First-principles data

Formula	Symmetry	Case	Method	Remark	Result
Au	Fm-3m	Cl in an interstitial position, another low-energy configuration, Cl with 6 neighboring Au, 2.06 Å from the closest Au site of the perfect crystal	PBEsol on rescaled r2SCAN geometries	not checked against measurements; the small cell strains the interstitial, raising its energy	energy relative to the most stable r2SCAN site (Cl with 4 Au neighbors) excluding zero-point energy 0.34 eV
N<sub>5</sub>Ta<sub>4</sub>	I4/m	H in an interstitial position, another low-energy configuration, H with 1 neighboring N, 1.22 Å from the closest N site of the perfect crystal	r2SCAN+rVV10 on rescaled r2SCAN geometries	not checked against measurements	energy relative to the most stable r2SCAN site (H with 1 N neighbors) excluding zero-point energy 0.00 eV
Ni<sub>3</sub>Si	Pm-3m	Ar in an interstitial position, another low site, Ar takes a site of Si and pushes that atom out, Ar next to 11 Ni and 2 Si, host Si/Ni displaced off the lattice sites, 0.51 Å from the nearest ideal Si site	DFT (r2SCAN)	not checked against measurements; the lowest interstitial has a host atom off its site, which may take a high barrier to reach; the small cell strains the interstitial, raising its energy	site energy relative to the r2SCAN minimum, Ar surrounded by 11 Ni and 1 Si with a single Si-on-Ni antisite and displaced host Ni, ZPE-uncorrected 0.08 eV
B<sub>2</sub>Ta	P6/mmm	C in an interstitial position, another low-energy configuration, C with 2 neighboring B, 1.03 Å from the closest B site of the perfect crystal	PBEsol on rescaled r2SCAN geometries	not checked against measurements; the real crystal is probably full of vacancies, unlike this ideal one	relative energy above the r2SCAN lowest-energy site, where C has 2 B nearest neighbors and host B atoms are relaxed off their lattice sites, no ZPE 0.24 eV
Al<sub>3</sub>Ni<sub>2</sub>	P-3m1	P in an interstitial position, another low-energy configuration, substitutional P on the Al sublattice with the ejected Al left off-lattice, P with 5 Ni and 4 Al neighbors and 0.19 Å from the closest Al site of the perfect crystal	RPBE on rescaled r2SCAN geometries	not checked against measurements	energy above the r2SCAN ground-state configuration (P coordinated by 6 Ni and 4 Al, host Al displaced from its lattice position, ZPE not included) 0.15 eV